{"compound": "hcp Ta", "space_group": "P63/mmc, No. 194", "method": "GGA-PBEsol", "density of states within about 0.4 eV of the Fermi level [states/eV per atom]": 1.283}